Simulation summary

| Crystal | Case | Method | Remark | Result |
|---|---|---|---|---|
| SiO₂(101) (α-cristobalite, 4.9 single silanols/nm²) | band of the Si-O stretch of OH bonded to Si (the lower in wavenumber of 2 such; one mode per cell) at the reacting site after the step Mg-O-H* + Hf(NMe2)4 → Mg-O-Hf(NMe2)3* + HNMe2 (earlier: MgCp2 binds at O-H and loses Cp as CpH, then H2O replaces the grafted group's Cp with OH, releasing CpH), A_cell = 1.6 nm² | DFT (PBEsol) | the product may have lower forms | d_avg of the bonds involved in the stretching mode 1.639 angstrom |
| β-Si3N4(0001) with 6.0 NH2 and 6.0 NH per nm² | band of the antisymmetric Si-N stretch of NH bonded to two Si (2 modes per cell) at the reacting site before the step N-H* + MoF6 → N-MoF5* + HF, 1.5 nm² cell | DFT (PBEsol) | other bonds also changed, which the equation doesn't show | d_avg of the bonds involved in the stretching mode 1.718 angstrom |
| Ru(0001), with a quarter layer of O in hcp hollows (2×2) | band of the Mo-Cl stretch of Cl bonded to Mo and Ru (one mode per cell) at the reacting site after the step MoO2Cl2 → MoO2Cl* + Cl*, A_cell = 1.0 nm² | r2SCAN+rVV10 | the product may have lower forms | d_avg of the bonds involved in the stretching mode 2.382 angstrom; Cartesian interatomic force constant along the bond 7.8 eV/Å² |
| amorphous InGaZnO4 with 6.9 OH per nm² | band of the O-H stretch of weakly hydrogen-bonded OH bonded to Ga (one mode per cell) at the reacting site before the step O-H* + TiCl4 → O-TiCl3* + HCl, 1.2 nm² cell | rev-vdW-DF2 | one small patch, and a learned potential made the glass | d_avg of the bonds involved in the stretching mode 0.974 angstrom |